Calculated properties

Crystal & Symmetry & Case & Method & Calculated E$_g$ [eV] \\
\hline
Au1 In1 Pt3 Sn1 & #156 & - & r²SCAN & 0.0 \\
F6 Li1 P1 & #225 & - & GGA-PBEsol & 7.6 \\
Mg1 S2 & #58 & - & HSE & 3.1 \\
Mg5 S1 Se2 Te3 Zn1 & #6 & - & PBEsol0 & 3.1 \\
La2 Sc1 Si2 & #71 & - & GGA-PBEsol & 0.0 \\
Mg2Cd2SeS3 & P1 & - & HSE & 2.7 \\
C2 Mo4 P1 Si1 & #187 & - & AM05 & 0.0 \\
phase III KNO$_3$ & - & -0.5% isotropic strain within the (10$\bar{1}$0) plane & r2SCAN+D3(BJ) & 3.5 \\
Al3 Cu2 Ta1 & #123 & lattice parameters set to TaCu$_2$Zn$_3$ values & HSE & 0.0 \\
PdMn8 & I4/mmm & - & PBEsol+DMFT & 0.0 \\
Cs1 Ga1 H1 P1 & #156 & - & LDA (VWN) & 1.1 \\
Ni1 Si4 Ti1 & #123 & -0.8% isotropic strain within the (100) plane & WC & 0.0 \\